First-principles data

With WC, we obtain for MnCo3Ga2 [Cmmm] a density of states within about 0.4 eV of the Fermi energy of 0.664 states/eV per atom, a spin polarization near EF of 35.24 % and a largest on-site spin moment of 2.949 μB. With rMS-RPBEl, we obtain for Pd3Pt3Cu4 [P2/m] (1 + 1 superlattice) a density of states within about 0.4 eV of the Fermi energy of 0.834 states/eV per atom. With r2SCAN, we obtain for Ta3W3Au2 [R-3] (2 + 2 superlattice) a density of states within about 0.4 eV of the Fermi energy of 0.841 states/eV per atom. Calculations on Ca4CdSnPb [R-3m] (2 + 2 superlattice) with r2SCAN yield a density of states within about 0.4 eV of the Fermi energy of 0.227 states/eV per atom. With LDA (VWN), we obtain for 1T-TaS2 [P-3m1] a density of states within about 0.4 eV of the Fermi energy of 0.472 states/eV per atom. Calculations on Mg5Y [Cmmm] with vdW-DF-cx yield a density of states within about 0.4 eV of the Fermi energy of 0.621 states/eV per atom. With HSE06, we obtain for Ni2Al [I4/mcm] a density of states within about 0.4 eV of the Fermi energy of 0.380 states/eV per atom. With PBEsol, we obtain for NbMoRu2Co2 [P-6m2] (1 + 1 superlattice) (remark: doubtful: the average over energy may be far from the value at the Fermi level itself, and can even change the other way) a density of states within about 0.4 eV of the Fermi energy of 0.694 states/eV per atom. With PBEsol, we obtain for MoWCoNi [P4/mmm] (2 + 2 superlattice) a density of states within about 0.4 eV of the Fermi energy of 0.873 states/eV per atom, a spin polarization near EF of 3.52 %, a largest on-site spin moment of 0.539 μB, a magnetocrystalline anisotropy energy (positive for an easy axis) of -0.001 meV/atom, a magnetocrystalline anisotropy constant K (K > 0 for an easy axis) of -0.007 MJ/m³ and an element-resolved orbital moment for the most magnetic element of 0.027 μB. With LDA, we obtain for Ti6AlSn [P-6m2] (1 + 1 superlattice) a density of states within about 0.4 eV of the Fermi energy of 1.171 states/eV per atom. Calculations on In2SeS [P4/nmm] (4 + 4 superlattice) with LDA (remark: doubtful: the k-mesh, or the interpolation on it, may be too coarse) yield a density of states within about 0.4 eV of the Fermi energy of 0.417 states/eV per atom. With MS0, we obtain for AuIn [P6_3/mmc] a density of states within about 0.4 eV of the Fermi energy of 0.422 states/eV per atom.